According to MS-B86bl, CoNi2Hg (space group P4/mmm) (on the lattice of CoNi2Zn) has a net magnetization of 0.69 μB/atom.